Computed values

| Compound | System | Theory | Remark | Binding energy (positive if bound) relative to 2 separate atoms of interstitial F 3.1 Å into the amorphous SiO2 (Fermi level at the VBM of 4H-SiC) [eV] | Binding energy (positive if bound) relative to 2 separate atoms of interstitial F 3.1 Å into the amorphous SiO2 (Fermi level at mid-gap of 4H-SiC) [eV] | Binding energy (positive if bound) relative to 2 separate atoms of interstitial F 3.1 Å into the amorphous SiO2 (Fermi level at the CBM of 4H-SiC) [eV] |
|---|---|---|---|---|---|---|
| O vacancy with added 2 F near the interface of SiO2 on the polar faces of 4H-SiC (model 3) | 0.8 Å into a-SiO$_{2}$ from interface 1, SiO$_{2}$/4H-SiC(0001) (Si face) | HSE | one site in one model; not checked against measurements | 7.08 | 3.95 | 0.81 |